First-principles data

formula; case; theory; remark; energy relative to 0.875 perovskite BaTiO3 + 0.125 perovskite LaAlO3 [meV per formula unit]
perovskite BaTiO3 with 1 La for Ba and 1 Al for Ti in 8 formula units; one quasi-random cell, stress-free; GGA-PBEsol; not checked against measurements; 75.0